Computed values

When Ir2Ni (P-3m1, #164) (uniaxial [11-20] strain of +2%, laterally clamped) is calculated with r2SCAN+rVV10, the mean density of states in a window of roughly ±0.2 eV centred on E_F is 1.095 states/eV per atom, the Fermi-surface average of v_F is 4.424 10⁵ m/s, the spin polarisation near the Fermi level is -22.54 %, the maximum local spin moment is 0.563 μ_B, the strain-induced change in total energy is 9.552 meV/atom and the uniaxial stress σ (positive in tension) is 11.23 GPa.
We ran r2SCAN+D4 on SrCaNCl (R-3m) and found that its ε_s is 13.
We ran LDA on Cu2Rb2SeTe (Amm2, #38) and found that its harmonic mean of the directional hole effective masses is 0.448 m0.
When InPdTa (Cmcm, #63) is calculated with LDA, the mean density of states in a window of roughly ±0.2 eV centred on E_F is 0.444 states/eV per atom.
We ran rev-vdW-DF2 on magnesium germanium arsenide (Pna21, #33) and found that its harmonic mean of the directional hole effective masses is 0.176 m0.
We ran HSE12 on gallium niobate (I-4, #82) and found that its calculated bandgap energy is 7.0 eV.
We ran HSE06 on B2VW (Amm2, #38) (at 10 GPa) and found that its calculated bandgap energy is 0.0 eV.
We ran HSE06 on Ga3Pd2Sr (P6/mmm, #191) (remark: doubtful: it includes the strain energy of another functional's geometry) and found that its E_form is -0.7 eV atom⁻¹.
We ran r²SCAN on MgBeGe2P4 (I-4) (+1% biaxial strain in the (110) plane) and found that its atomic volume is 20 Å³/atom.
Experimentally, PbSe (cubic, Fm-3m) at ambient pressure has a density of 8.15 g/cm³. We ran r²SCAN on lead(II) selenide (P21/m, #11) (at 1.5 GPa) and found that its a-axis lattice constant is 6.027 Å, its b lattice parameter is 4.105 Å, its c lattice constant is 10.29 Å, its ρ is 7.557 g cm⁻³, its average nearest-neighbor distance is 2.853 Å and its ⟨d_NN⟩ (Se site, 5-fold coordination) is 3.007 Å.
We ran r²SCAN on CoFe2Pt2 (I4mm, #107) and found that its atomic volume is 13 Å³/atom.
When MgS2Zn (P3m1, #156) (uniaxial strain ∥ [1-100]: +3%) is calculated with r²SCAN, the atomic volume is 21 Å³/atom.